Computed values

[r²SCAN+rVV10] rutile-phase TiO2 containing 2 Sc in place of Ti and 1 vacant O site per 8 formula units, lowest arrangement found, (110) film clamped to the lattice of RuO2, space group Imm2 (remark: not checked against measurements; for one orientation of the dopants; the film keeps a shear from its dopants' order): basal-parameter misfit strain imposed on the film plane (+ tensile, − compressive) = -3.69 %, in-plane film strain due to the mismatch in c (positive if tensile) = 1.68 %